Simulation summary

Within r2SCAN+rVV10, SrNiTeO6 (#149) (+1.2% biaxial strain parallel to (0001)) is found to have a strain energy per atom of 3.282 meV per atom and an average in-plane normal stress (+ tensile, − compressive) of 3.328 GPa. Within DFT-PBEsol, Y2TiNiCu2Al3 (#38) is found to have a lowest ω_opt(Γ) (< 0 if imaginary) of 98.96 1/cm, an electron-phonon coupling constant λ of 0.599 and a 300 K electron mean free path of 2.311 nm.